Calculated properties

HSE06 (relaxed in HSE06) run on O-site vacancy in an amorphous InGaZnO4 model cooled at 270 K/ps, number of atoms: 168, sample index: 1, Fermi level: CBM, reference: ½O2 (remark: a learned potential made the glass; not checked against measurements) finished: site-minimum formation energy, charge 0 = 2.64 eV